First-principles data

Formula; Symmetry; Functional; Result
trigonal Ru3Mo3H4; P3m1; r2SCAN meta-GGA; bulk modulus 292 GPa
hexagonal ReNaO4; P6_422; DFT (PBE); net magnetic moment μ 0.00 μB/atom
monoclinic Cr9Li5O14; Pm; r²SCAN+U; heat of formation -2.21 eV atom⁻¹
CsTiF4; Pmna; r²SCAN+U; "mass density 4.03 g/cm³; energy relative to competing phases 10 meV per atom"
triclinic ZnBaGe2Se6; P1; DFT (PBEsol); volume 25.8 Å^3/atom
Li3Cr2O5; C2; r2SCAN meta-GGA; "maximum local moment m_max 2.17 μB; spontaneous magnetization 0.00 T; energetic preference for ferromagnetism over the lowest-lying alternative ordering -1 meV per magnetic atom"
rhombohedral BiRbSe2; R-3m; r2SCAN meta-GGA; "mass density 5.82 g/cm³; energy relative to competing phases -34 meV per atom; cohesive energy 2.93 eV atom⁻¹"
orthorhombic AlPtGd; Pnma; r2SCAN meta-GGA; volume 20.0 Å^3/atom